Na2CaMgAs2 (P-4m2); PBEsol (remark: doubtful); hole effective mass mh* harmonically averaged over directions 2.078 m_e
Ga3AlN3Sb (Cm), +2.4% biaxial strain in the (001) plane; PET-OMat-S (machine-learned potential) (remark: without LO-TO splitting); highest-frequency Γ mode without LO–TO splitting 566 cm⁻¹
WTiC (P-3m1); PBEsol; mean atomic volume 12.4 A^3/atom
CsClF6 (R-3m); HSE06; stiffness matrix element C33 15.87 GPa; stiffness matrix element C44 4.54 GPa; Poisson's ratio νH in the Hill approximation 0.312; longitudinal sound velocity vl (polycrystalline) 2.186 km/s; polycrystalline shear wave velocity 1.142 km/s; θD from the mean sound velocity 142.0 K
Zr2CSn (R-3m); PBEsol; ΔHf -0.84 eV per atom
calcium silicon nitride (I-42d); PBEsol; stiffness matrix element C13 109.7 GPa; stiffness matrix element C33 133.4 GPa; stiffness matrix element C44 111.1 GPa; Poisson's ratio νH in the Hill approximation 0.269; longitudinal sound velocity vl (polycrystalline) 8.585 km/s; polycrystalline shear wave velocity 4.829 km/s
SrCdCu4O6 (Pmm2); MACE-MPA-0 (machine-learned potential) (remark: without LO-TO splitting); highest-frequency Γ mode without LO–TO splitting 549 cm⁻¹
MgCdS2 (R3m), +0.5% uniaxial strain along [0001]; evGW0@r2SCAN; calculated Eg^dir 3.459 eV
La2Ag3Cu (Cm); HSE06; ΔHf -0.26 eV per atom
CaAgSeCl (R-3m), +1.5% biaxial strain in the (0001) plane; MACE-MPA-0+D3(BJ) (machine-learned potential); lowest optical phonon frequency at Γ (imaginary shown as negative) 45.21 cm⁻¹
AlGa2NO7 (Cm); r2SCAN; calculated Eg^dir 3.154 eV
Mg2HgZnS4 (P3m1), at 2 GPa; r2SCAN; lattice parameter along the a axis 3.952 angstrom; lattice parameter c 13.01 angstrom; ρ 4.178 g cm⁻³; average nearest-neighbor distance ⟨dNN⟩ 2.400 angstrom; shortest bond length from Hg to its first coordination sphere 2.511 angstrom; longest Hg–neighbour distance in the first coordination sphere 2.517 angstrom